Simulation summary

interstitial O at the coincidence interface of B20 CoSi(001) with Ta-terminated WC-type TaN(0001), Γ = 1/1.54 atoms/nm², 8:21 interface supercell, twisted by 0°, TaN lattice strained -0.5% and -1.5% by RPBE (remark: the same calculation in r2SCAN missed its lab check; an idealized interface, with no sites tried inside the TaN; the interface was relaxed in a higher electronic state; the host has moments that may be an artifact; the conductor would break within itself first) -> Rice-Wang change in cleavage work per impurity atom (negative when embrittling), impurity left on the TaN side of the cleaved interface -3.00 eV